Compound, Symmetry, Case, Method, Remark, Specific surface energy [J/m²]
Cr₃CN(110) slab, Cmcm, 10.5-Å-thick slab, HISS, doubtful: it includes the strain energy of another functional's geometry, 2.5
TaFeSi(100) slab, Pnma, 6.1-Å-thick slab, DFT-HSE06, doubtful: it includes the strain energy of another functional's geometry, 2.2
MgHgBeS₃(11-20) slab, P3m1, 5.8-Å-thick slab, DFT-PBEsol, -, 0.3
CdInSbS, R3m, "(11-20) surface, 6.6 Å film", PBEsol+D3(BJ), doubtful: it includes the strain energy of another functional's geometry, 0.6
ordered Ba₀.₂₅Ca₀.₇₅Se(110) slab, P4/mmm, 9.2-Å-thick slab, DFT-PBEsol, -, 0.3
CrB-type yttrium monosilicide(001) slab, Cmcm, 17.1-Å-thick slab, r2SCAN+D3(BJ)-ATM, -, 1.4
Ir₂Rh(001) slab, I4₁/amd, 11.4-Å-thick slab, PET-MAD-S 1.6 (machine-learned potential), -, 2.8
ScCrAs₂(11-20) slab, R-3m, 3.8-Å-thick slab, DFT-r2SCAN, -, 1.2
Sr₂Ir₂Si(100) slab, C2/c, 9.6-Å-thick slab, DFT (LDA), doubtful: it includes the strain energy of another functional's geometry, 1.2
MgZr₂Mo(110) slab, P4/mmm, 9.6-Å-thick slab, PET-MAD-S 1.6 (machine-learned potential), -, 1.7
RuNi₄Al₅(100) slab, C2/m, 11.8-Å-thick slab, DFT-HSE06, doubtful: it includes the strain energy of another functional's geometry, 2.0
HfNb₂VN₄(11-20) slab, P3m1, 7.4-Å-thick slab, PET-OMat-S (machine-learned potential), -, 2.0
Ta₃W₂Ru(110) slab, P4/mmm, 9.0-Å-thick slab, vdW-DF2, doubtful: it includes the strain energy of another functional's geometry, 2.3
CsSnSb, C2/m, "(110) surface, 8.4 Å film", DFT-HSE06, doubtful: it includes the strain energy of another functional's geometry, 0.2
RbMgCrBr₆(11-20) slab, P312, 10.0-Å-thick slab, PET-OMat-S (machine-learned potential), -, 0.2
LaGa₃Al(100) slab, I4mm, 9.0-Å-thick slab, DFT (LDA), doubtful: it includes the strain energy of another functional's geometry, 0.8
Mg₂AuAg(110) slab, Fm-3m, 13.9-Å-thick slab, SevenNet-l3i5 (machine-learned potential), -, 0.7
TiTaNi₂Si₂(010) slab, Amm2, 3.9-Å-thick slab, DFT-HSE06, doubtful: it includes the strain energy of another functional's geometry, 2.3
SrAu₂Cu(11-20) slab, R-3m, 11.1-Å-thick slab, r2SCAN+SOC, doubtful: it includes the strain energy of another functional's geometry, 0.9
LiSrBi(100) slab, P4/nmm, 12.0-Å-thick slab, PBEsol+D3(BJ), doubtful: it includes the strain energy of another functional's geometry, 1.1
Ba5Ca, P-62m, "(10-10) surface, 19.1 Å film", DFT-PBEsol, "doubtful: the cells may differ in a second way, such as a distortion that only some of them made, so their differences needn't come from the stated change", 0.4
ordered Hg₀.₂₅Zn₀.₇₅S₀.₇₅Te₀.₂₅(11-20) slab, P3m1, 4.0-Å-thick slab, PET-OMat-S (machine-learned potential), -, 0.1
ZnO2, Pa-3, "(110) surface, 8.6 Å film", DFT-PBEsol, -, 1.4
Au₇Cu₂(10-10) slab, P-62m, 20.0-Å-thick slab, EAM (force field), -, 1.3
Na₄GaI₅(100) slab, C2/m, 13.1-Å-thick slab, DFT-HSE06, -, 0.3
Cd3S2Se, Cc, "(010) surface, 10.9 Å film", PET-MAD-S 1.6 (machine-learned potential), -, 0.4
Mg₃S₂Se(010) slab, Immm, 13.2-Å-thick slab, r2SCAN+D4, doubtful: it includes the strain energy of another functional's geometry, 0.6
Fe₃Pd₅(110) slab, P4/mmm, 3.8-Å-thick slab, PBEsol+SOC, -, 2.1
IrCoAl2, P4/mmm, "(110) surface, 6.2 Å film", SevenNet-0 (machine-learned potential), -, 2.2
HfGeO₄ (hafnium germanate), Cmmm, "(010) facet, 6.6-Å-thick slab", DFT-PBEsol, -, 1.0
ZrPdAg, I4mm, "(110) surface, 9.8 Å film", mBEEF, doubtful: it includes the strain energy of another functional's geometry, 1.3
Cu₂HgGeSe₂Te₂(110) slab, Fmm2, 11.9-Å-thick slab, DFT-PBEsol, -, 0.4